Within PBEsol ΔSCF on r2SCAN+rVV10 geometries, an N atom (bonded to 2 C and Ta; one of 3 alike) of intact adsorbed Ta(NMe2)5 on bare Si(100) p(2×2) surface with tilted dimers (coverage 0.85 per nm²) (remark: not checked against measurements; partly dissociated, with a bond stretched by over 18%; at best metastable, as a reacted form is lower; less sure, as electrons probably drifted into a level that the hole pulls down) is found to have a N 1s core-level shift referenced to N with 2 C neighbours and one Ta neighbour in Ta(NMe2)5 vapour, averaged over 5 such atoms of 1.80 eV. Within HSE06 ΔSCF on r2SCAN+rVV10 geometries, an N atom (in C8H21HfN2S; bonded to 2 C and Hf; one of 2 alike) of the adsorbed product of the step O-Hf(NEt2)3* + H2S → O-Hf(NEt2)2(SH)* + HNEt2 (earlier: Hf(NEt2)4 binds at O-H and loses NEt2 as HNEt2) on silanol-terminated SiO2 (α-cristobalite, (101) face) with 4.9 single ≡Si–OH sites per nm² (coverage 0.61 per nm²) (remark: not checked against measurements; the product may have lower forms) is found to have a core-level shift of N 1s, referenced to N bonded to 2 C and Hf in isolated gas-phase Hf(NEt2)4 of 0.02 eV.